With rev-vdW-DF2, we obtain for a two-dimensional crystal of CdI2-type FeBr2 (1 layer) a theoretical band gap of 0.00 eV.